First-principles data

crystal & case & theory & remark & E$_{TS}$ relative to the separated reactants [eV] & transition-state energy relative to the adsorbed state [eV] & transition-state destabilization by the inhibitor (positive if raised), inhibited minus uninhibited surface at their respective best sites [eV] & E(adsorbed products) − E(separated reactants) [eV] & overall reaction energy, separated reactants to separated products [eV] \\
\hline
amorphous SiO$_{2}$ with 4.1×10¹⁴ OH/cm² & reaction O-H* + WF6 → O-WF5* + HF at a full inhibitor layer of bis(dimethylamino)dimethylsilane (bound by SiMe2(NMe2)2 + H* → SiC4H12N* + C2H7N; 2.1 per nm²), 1.45 nm² cell & optB88-vdW//r2SCAN+rVV10 & not checked against measurements; one patch of a glass that a learned potential made; the slab has a lower form & 0.79 & 1.36 & 0.69 & 0.14 & 0.24 \\